Calculated properties

| formula | space group | functional | remark | result |
|---|---|---|---|---|
| NbRe | Pm3̄m, No. 221 | r²SCAN | - | volume 16.2 Å^3/atom |
| AgHgVO₄ | C2, No. 5 | r²SCAN | - | theoretical band gap 1.67 eV |
| RbEu(CO3)2 | R-3 | r²SCAN | - | calculated density 3.86 g/cm³; energy above the lowest-energy combination of other phases 31 meV atom⁻¹; E_coh 5.63 eV atom⁻¹ |
| La₃LuO₄Br₄ | P4mm, No. 99 | HSE06 | - | ΔHf -3.11 eV atom⁻¹ |
| AlI₃ | P2₁/c, No. 14 | r2SCAN+D4 | - | magnetic moment 0.00 μ_B/atom |
| YNiAl2Si | I4/mmm | PBE | - | ΔHf -0.59 eV atom⁻¹ |
| Na₂V₅O₁₀ | P1, No. 1 | r2SCAN+U | - | calculated density 3.64 g/cm³ |
| Ba₂Ca₃Sb₃ | P6₃/mcm, No. 193 | PBE | - | ΔHf -0.95 eV atom⁻¹ |
| BaCaFe₄O₈ | P3̄1m, No. 162 | PBE | - | largest local moment 3.17 μ_B; saturation magnetisation μ_0M_s 0.00 T; FM stabilisation energy against the most favourable competing order -651 meV per magnetic atom |
| RbMnCrSe₂ | I4̄m2, No. 119 | r²SCAN | - | energy above the lowest-energy combination of other phases 24 meV atom⁻¹ |
| LaFe₄Si₁₂ | Im3̄, No. 204 | r²SCAN | - | calculated density 4.06 g/cm³; energy above the lowest-energy combination of other phases 378 meV atom⁻¹; E_coh 4.57 eV atom⁻¹; total DOS at the Fermi energy 0.27 per eV per atom |
| RbMnFeF6 | F-43m | r2SCAN+U | - | theoretical minimum vertical gap between the valence and conduction bands 2.33 eV |
| Ce₂CuSi₃ | P6/mmm, No. 191 | r²SCAN | the magnetic order is undecided | magnetic moment 0.34 μ_B/atom |
| PdZnAs | P6̄2m, No. 189 | r²SCAN | - | theoretical band gap 0.00 eV |
| CaCl₂ | Fm3̄m, No. 225 | r2SCAN+rVV10 | without LO-TO splitting | highest phonon wavenumber at q = 0 (without LO–TO splitting) 205 cm^-1 |
| Cs₄NaCl₃ | Pm3̄m, No. 221 | r2SCAN+rVV10 | - | magnetic moment 0.00 μ_B/atom |